Calculated properties

We ran ωB97M-V/C-PCM//B3LYP-D4 on the aqueous cleavage of the Si-O bond of SiF3-OB(OH)3⁻ (a cluster model of borosilicate glass) by F⁻ (with 3 extra explicit water molecules and 1 M etchant, via an associative route) (remark: this method missed its lab check; continuum solvation is poor at so high a charge) and found that its Gibbs free energy barrier at 25 °C (largest rise from the reactants or any preceding minimum) is 51.9 kJ/mol and its log10(k_Eyring/s⁻¹) per bond at 25 °C with 1 mol/L etchant is 3.7.

We ran LC-ωPBE-D3(BJ)/SMD//B3LYP-D4 on the aqueous oxidation of the Si-Si bond of SiH(OH)-SiH2 in the ring SiH(OH)(SiH2)4 (a cluster model of amorphous silicon) by H2O2 (3 additional explicit water molecules, 1 M etchant, stepwise oxidation, alternative to the lowest pathway found) (remark: this method missed its lab check) and found that its Gibbs free energy barrier at 25 °C (largest rise from the reactants or any preceding minimum) is 107.1 kJ/mol.

We ran ωB97M-V/C-PCM//B3LYP-D4 on the aqueous Si(OH)3-OSiF3 + F⁻ reaction (Si–O cleavage, SiO2 cluster model) (with 3 extra explicit water molecules and 1 M etchant, via an associative route) (remark: this method missed its lab check) and found that its Gibbs free energy barrier at 25 °C (largest rise from the reactants or any preceding minimum) is 25.6 kJ/mol and its log10(k_Eyring/s⁻¹) per bond at 25 °C with 1 mol/L etchant is 8.3.

When Si–O bond cleavage in the silicon oxynitride cluster model Si(NH2)(OH)2-OSiH3 by HF in aqueous solution (with 3 extra explicit water molecules and 1 M etchant, via an associative route) is calculated with PBE0-D3(BJ)/SMD//B3LYP-D4 (remark: this method missed its lab check; probably overstates the barrier, as another protonated group would leave first), the Gibbs free energy barrier at 25 °C (largest rise from the reactants or any preceding minimum) is 73.9 kJ/mol and the log10(k_Eyring/s⁻¹) per bond at 25 °C with 1 mol/L etchant is -0.1.

When Si-N acid hydrolysis in SiH(NH2)2-NHSiH3 (cluster model of H-rich nitride or polysilazane, etchant: H3O⁺, solvent: water) (associative alternative to the lowest reaction path identified, at 1 M etchant with 3 more explicit waters) is calculated with ωB97M-V/SMD//B3LYP-D4 (remark: this method missed its lab check; ωB97M-V's Si-N barriers are far below those from measured etch rates), the Gibbs free energy barrier at 25 °C (largest rise from the reactants or any preceding minimum) is 78.0 kJ/mol.

We ran PBE0-D3(BJ)/SMD//B3LYP-D4 on the aqueous cleavage of the Ge-O bond of GeF3-OSiH3 (a cluster model of SiGe's oxide) by OH⁻ (3 further explicit waters, etchant at 1 mol/L, associative path) (remark: this method missed its lab check; rough, as its top isn't a saddle) and found that its Gibbs free energy barrier at 25 °C (largest rise from the reactants or any preceding minimum) is 40.5 kJ/mol and its log10(k_Eyring/s⁻¹) per bond at 25 °C with 1 mol/L etchant is 5.7.

We ran LC-ωPBE-D3(BJ)/SMD//B3LYP-D4 on HF attack on a Sn(OH)2F-OSn(OH)3 cluster representing SnO2 with Sn–O bond rupture in aqueous medium (3 additional explicit waters, etchant concentration 1 mol/L, via initial coordination of the entering group to the metal) (remark: this method missed its lab check; rough, as its top isn't a saddle; the metal has fewer neighbors than in many solids, so may react far more easily than its film; the metal may hold too few waters; ωB97M-V's barriers on metals are below measured ones; forms with a further bridge, which can be much lower, were left out) and found that its Gibbs free energy barrier at 25 °C (largest rise from the reactants or any preceding minimum) is 58.6 kJ/mol and its log10(k_Eyring/s⁻¹) per bond at 25 °C with 1 mol/L etchant is 2.5.

We ran ωB97M-V/C-PCM//B3LYP-D4 on the aqueous cleavage of the In-O bond of [In(OH)3-OSi(OH)3]⁻ (a cluster model of a silicate of In) by acid hydrolysis with H3O⁺ (reactants plus 3 explicit H2O, etchant conc. 1 M, hydrolysis route) (remark: this method missed its lab check; the metal has fewer neighbors than in many solids, so may react far more easily than its film; the metal may hold too few waters; ωB97M-V's barriers on metals are below measured ones; forms with a further bridge, which can be much lower, were left out) and found that its Gibbs free energy barrier at 25 °C (largest rise from the reactants or any preceding minimum) is 47.0 kJ/mol and its log10(k_Eyring/s⁻¹) per bond at 25 °C with 1 mol/L etchant is 4.6.

We ran LC-ωPBE-D3(BJ)/SMD//B3LYP-D4 on the aqueous cleavage of the Si-Br bond of Si(SiH3)3-Br (a cluster model of silicon after a halogen's etch) by water (helped by NH3) (3 further explicit waters, etchant at 1 mol/L, an alternative to the lowest path found, associative path) (remark: this method missed its lab check; rough, as a constrained structure stands in for a saddle) and found that its Gibbs free energy barrier at 25 °C (largest rise from the reactants or any preceding minimum) is 31.4 kJ/mol.

When water attack on the SiN_x model cluster Si(OH)2F-NHSiH3 in the aqueous phase with rupture of the Si–N bond (+3 explicit H2O, pure H2O, associative) is calculated with DLPNO-CCSD(T)/CBS//B3LYP-D4 plus ωB97M-V/SMD solvation (remark: this method missed its lab check; ωB97M-V's Si-N barriers are far below those from measured etch rates), the Gibbs free energy barrier at 25 °C (largest rise from the reactants or any preceding minimum) is 69.9 kJ/mol and the log₁₀(k_TST/s⁻¹) per bond (pure H₂O, 25 °C) is 0.5.

We ran DLPNO-CCSD(T)/CBS//B3LYP-D4 plus ωB97M-V/SMD solvation on the aqueous cleavage of the Si-H bond of SiH2(SiH3)-H (a cluster model of silicon) by HF2⁻ (3 further explicit waters, etchant at 1 mol/L, associative path) (remark: this method missed its lab check) and found that its Gibbs free energy barrier at 25 °C (largest rise from the reactants or any preceding minimum) is 81.5 kJ/mol and its log10(k_Eyring/s⁻¹) per bond at 25 °C with 1 mol/L etchant is -1.5.

When the aqueous cleavage of the Si-O bond of Si(OH)2F-OSi(OH)3 (a cluster model of SiO2) by H3PO4 (3 further explicit waters, etchant at 1 mol/L, associative path) is calculated with ωB97M-V/C-PCM//B3LYP-D4 (remark: this method missed its lab check), the Gibbs free energy barrier at 25 °C (largest rise from the reactants or any preceding minimum) is 51.2 kJ/mol and the log10(k_Eyring/s⁻¹) per bond at 25 °C with 1 mol/L etchant is 3.8.